DFT results

Within transition-state theory on rev-vdW-DF2//r2SCAN+rVV10, the etch step (*Ge)2(*GeH)GeBr + HF(g) → (*Ge)2GeBrF + *GeH2 (HF breaking the Ge-Ge dimer bond) on Ge(100)-(2×1), with one H on each dimer atom (1.28 nm² cell) (remark: r2SCAN+rVV10 missed its lab check on barriers) is found to have a log₁₀ of the barrier-crossing rate (s⁻¹ per free site) from the gas phase at 25 °C and 1 Torr of -14.3, a log₁₀ of the barrier-crossing rate (s⁻¹ per free site) from the gas phase at 250 °C and 1 Torr of -6.8, a log₁₀ of the barrier-crossing rate (s⁻¹ per free site) from the gas phase at 600 °C and 1 Torr of -2.7, a log10 of the elementary-step rate constant in s⁻¹ from the adsorbed state at T = 25 °C of -10.0, a log10 of the elementary-step rate constant in s⁻¹ from the adsorbed state at T = 250 °C of -0.3 and a log10 of the elementary-step rate constant in s⁻¹ from the adsorbed state at T = 600 °C of 4.8. The reaction N-H* + Si(NCO)4 → N-Si(NCO)3* + HNCO (first ligand exchange) on β-Si3N4(0001) with respective NH2 and NH surface densities of 6.0 and 6.0 nm⁻² (in-plane supercell area of 1.50 nm²) was studied in transition-state theory on r2SCAN+rVV10 (remark: this method missed its lab check on barriers), where its log10 of the barrier-crossing rate in s⁻¹ per vacant site from the gas phase at 100 °C and 1 Torr equals 2.4, its log10 of the barrier-crossing rate in s⁻¹ per vacant site from the gas phase at 200 °C and 1 Torr equals 1.2, its log10 of the barrier-crossing rate in s⁻¹ per vacant site from the gas phase at 300 °C and 1 Torr equals 0.4, its log10 of the barrier-crossing rate in s⁻¹ per vacant site from the gas phase at 400 °C and 1 Torr equals -0.1, its log10 surface reaction rate constant (s⁻¹, from the adsorbed state, 100 °C) equals 9.6 and its log10 surface reaction rate constant (s⁻¹, from the adsorbed state, 200 °C) equals 10.2. The ligand transfer F* + Zn(CH3)2 → CH3* + ZnF(CH3), which hands CH3 to a top Al atom (originally bonded to 2 O and 2 F) on fluorine-passivated α-Al2O3(0001) with 10.2 fluorine atoms per nm² (surface area of 1.37 nm² per cell) was studied in transition-state theory on rev-vdW-DF2//r2SCAN+rVV10 (remark: r2SCAN+rVV10 missed its lab check on barriers; the products lie above the transition state; the starting site has a lower form), where its log10 r (r in s⁻¹ per free site) from the gas phase at 1 Torr, 150 °C equals 3.9, its log10 r (r in s⁻¹ per free site) from the gas phase at 1 Torr, 250 °C equals 3.3, its log10 r (r in s⁻¹ per free site) from the gas phase at 1 Torr, 350 °C equals 3.0, its log10 k_ads→TS (s⁻¹) at 150 °C, adsorbed state as reactant equals 10.6, its log10 k_ads→TS (s⁻¹) at 250 °C, adsorbed state as reactant equals 10.9 and its log10 k_ads→TS (s⁻¹) at 350 °C, adsorbed state as reactant equals 11.0. Within transition-state theory on r2SCAN+rVV10, the etch step (*O)SiF2(CH3) + HF(g) → *OH + SiF3(CH3)(g) (HF breaking the last Si-O back bond) on α-cristobalite SiO2(101) with 4.9 single silanols per nm² (1.63 nm² cell) (remark: this method missed its lab check on barriers) is found to have a log₁₀ of the barrier-crossing rate (s⁻¹ per free site) from the gas phase at 25 °C and 1 Torr of -7.3, a log₁₀ of the barrier-crossing rate (s⁻¹ per free site) from the gas phase at 250 °C and 1 Torr of -3.3, a log₁₀ of the barrier-crossing rate (s⁻¹ per free site) from the gas phase at 600 °C and 1 Torr of -1.1, a log10 of the elementary-step rate constant in s⁻¹ from the adsorbed state at T = 25 °C of -7.0, a log10 of the elementary-step rate constant in s⁻¹ from the adsorbed state at T = 250 °C of 1.1 and a log10 of the elementary-step rate constant in s⁻¹ from the adsorbed state at T = 600 °C of 5.4. Within transition-state theory on rev-vdW-DF2//r2SCAN+rVV10, the etch step H2O2(g) → H2O (near the surface, with no covalent bond to it) + O (on the site's neighbour Si and a further C), with the surface's Si-C parted (the first reaction of H2O2 near the C-Si back bond of (*Si)3CH) on 4H-SiC(000-1), with one H on each top C atom (0.98 nm² cell) (remark: r2SCAN+rVV10 missed its lab check on barriers; a structure isn't fully relaxed; another bond may react more easily; on the hexagonally stacked one of this polytype's two terraces) is found to have a log₁₀ of the barrier-crossing rate (s⁻¹ per free site) from the gas phase at 25 °C and 1 Torr of -19.3, a log₁₀ of the barrier-crossing rate (s⁻¹ per free site) from the gas phase at 250 °C and 1 Torr of -9.9, a log₁₀ of the barrier-crossing rate (s⁻¹ per free site) from the gas phase at 600 °C and 1 Torr of -4.7, a log10 of the elementary-step rate constant in s⁻¹ from the adsorbed state at T = 25 °C of -12.7 and a log10 of the elementary-step rate constant in s⁻¹ from the adsorbed state at T = 250 °C of -2.4. The reaction O-H* + Si2Cl6 → O-Si(SiCl3)Cl2* + HCl (first ligand exchange; SiCl3 = trichlorosilyl) on Si0.5Ge0.5(100), with OH on each dimer's Si and H on its Ge, on alternate sides of the row (A = 1.22 nm² per surface cell) was studied in transition-state theory on r2SCAN+rVV10 (remark: this method missed its lab check on barriers; one random arrangement of the alloy), where its log10 r (r in s⁻¹ per free site), from the gas phase at 1 Torr and 100 °C equals -1.5, its log10 r (r in s⁻¹ per free site), from the gas phase at 1 Torr and 200 °C equals -1.4, its log10 r (r in s⁻¹ per free site), from the gas phase at 1 Torr and 300 °C equals -1.3, its log10 r (r in s⁻¹ per free site), from the gas phase at 1 Torr and 400 °C equals -1.2, its log10 k_ads→TS (k in s⁻¹) at 100 °C equals 4.5 and its log10 k_ads→TS (k in s⁻¹) at 200 °C equals 6.0. The etch step (*Si)2(*SiI)SiI + MeOH(g) → (*Si)2(*SiI)Si(OCH3) + HI(g) (MeOH replacing I) on Si(100)-(2×1), with one I on each dimer atom (1.18 nm² cell) was studied in transition-state theory on r2SCAN+rVV10 (remark: this method missed its lab check on barriers; includes the strain of a crowded layer), where its log₁₀ of the barrier-crossing rate (s⁻¹ per free site) from the gas phase at 25 °C and 1 Torr equals -24.1, its log₁₀ of the barrier-crossing rate (s⁻¹ per free site) from the gas phase at 250 °C and 1 Torr equals -13.7, its log₁₀ of the barrier-crossing rate (s⁻¹ per free site) from the gas phase at 600 °C and 1 Torr equals -7.9, its log10 of the elementary-step rate constant in s⁻¹ from the adsorbed state at T = 25 °C equals -18.3, its log10 of the elementary-step rate constant in s⁻¹ from the adsorbed state at T = 250 °C equals -6.4 and its log10 of the elementary-step rate constant in s⁻¹ from the adsorbed state at T = 600 °C equals -0.1. The reaction GeH4(g) → GeH3* + H* (dissociative adsorption; GeH3 goes to the N atom and H to the Ga atom) at two top atoms that face each other across a trough (bare Ga and bare N) on clean GaN(10-10) (1.32 nm² cell) was studied in transition-state theory on r2SCAN+rVV10 (remark: this method missed its lab check on barriers), where its log10 r (r in s⁻¹ per free site), from the gas phase at 1 Torr and 700 °C equals 3.3, its log10 r (r in s⁻¹ per free site), from the gas phase at 1 Torr and 900 °C equals 3.2, its log10 r (r in s⁻¹ per free site), from the gas phase at 1 Torr and 1100 °C equals 3.2, its log10 k_ads→TS (k in s⁻¹) at 700 °C equals 10.4, its log10 k_ads→TS (k in s⁻¹) at 900 °C equals 10.6 and its log10 k_ads→TS (k in s⁻¹) at 1100 °C equals 10.8.